Computed values

Formula  Symmetry  Case  measured  Theory  Remark  Result
Sc3GeN  Cmcm  Hf substituting for Sc (14-fold site), 1 in 18  -  r²SCAN+SOC  -  density of states within about 0.4 eV of the Fermi level 0.591 states/eV per atom
Cs2KRhF6  Fm-3m  neutral missing Cs atom (V_{Cs}), 40-atom cell, from the pure elements  -  GGA-PBEsol  -  defect formation energy 3.78 eV
FeAl6  Cmcm  -  -  PBEsol+DMFT  -  largest lasting moment of a d shell in the paramagnet 0.086 μB; largest instantaneous moment of a d shell 1.627 μB
KNiAu3C6N6  P312  -  -  PBEsol+DMFT  -  largest lasting moment of a d shell in the paramagnet 1.770 μB; largest instantaneous moment of a d shell 1.850 μB
Ni3Sb  I4/mmm  neutral missing Sb atom (V_{Sb}), 32-atom cell  -  r²SCAN  -  density of states within about 0.4 eV of the Fermi level 1.121 states/eV per atom
potassium lanthanum sulfide  R-3m  -  -  HSE12s  -  computed smallest direct gap 3.801 eV
Mn5Ni  P-62m  -  -  GGA-PBEsol  -  energy of formation -0.05 eV per atom
CaMg2Zn9  C2/m  Al substituting for Zn (site 2 of 3), 1 in 27  -  PET-OMAD-S (machine-learned potential)  -  substitution energy 0.23 eV
Na3AgAu2C6  C2/m  -  -  HSEsol  -  bulk modulus 47 GPa
zirconium diselenide  R-3m  isolated sheet, 4 layers  -  r²SCAN+D3(BJ)-ATM  -  cleavage energy 0.27 J/m²
EuMgAl3  F222  -  -  GGA-PBEsol  -  net moment 1.40 μB per atom
TaCo2Ga  Fm-3m  (110) surface, 6.2 Å film  -  r²SCAN  -  density of states within about 0.2 eV of the Fermi level 0.553 states/eV per atom; spin polarisation near the Fermi level -10.11 %
In5GaSb6  C2  -  -  MACE-MPA-0 (machine-learned potential)  -  lowest optical phonon at the zone centre (negative if imaginary) 45.42 cm⁻¹
Mg4SiGeO8  P3m1  -  -  SevenNet-0+D3(BJ) (machine-learned potential)  -  bulk modulus 113 GPa
silicon carbide  R3m  -  SiC (cubic, F-43m): smallest direct gap 6.0 eV (300 K)  rVV10  -  computed smallest direct gap 2.620 eV
RhMnSe4  P-1  -  -  BEEF-vdW  -  density of states within about 0.4 eV of the Fermi level 0.489 states/eV per atom; spin polarisation near the Fermi level 4.43 %; largest spin moment on one atom 2.964 μB
TiPdSi  Pnma  Zn substituting for Pd, 12.5% Zn  -  LDA  -  computed gap between filled and empty levels 0.000 eV
Cd5HgSe3Te3  P3m1  I substituting for Se (site 1 of 3), 1 in 9  -  HSE  doubtful: it includes the strain energy of another functional's geometry  substitution energy 1.06 eV
Ta6WMo  I4/mmm  (100) surface, 4.6 Å film  -  EAM (force field)  -  surface energy 2.04 J/m²
NaMnGe2O6  C2/c  -  -  BLYP  doubtful  computed widest gap near the Fermi level 0.414 eV
SrPd3Ag2  P6/mmm  -  -  PBEsol+DMFT  -  largest lasting moment of a d shell in the paramagnet 0.011 μB; largest instantaneous moment of a d shell 0.524 μB; mass enhancement of the quasiparticles 1.014
SrSc2FeO6  R-3  -  -  HSE  -  density of states within about 0.4 eV of the Fermi level 0.270 states/eV per atom; spin polarisation near the Fermi level 100 %; largest spin moment on one atom 3.708 μB
Sc2Au4ZnGa  R-3m  (10-10) surface, 4.0 Å film  -  GGA-PBEsol  -  computed band gap 0.00 eV
SrRuSb2  P4/nmm  (100) slab, 10.9 Å film  -  r²SCAN  -  mean distance to the nearest neighbour 2.885 Å; distance between the film's outermost nuclei 9.050 Å; shortest distance between two atoms 2.536 Å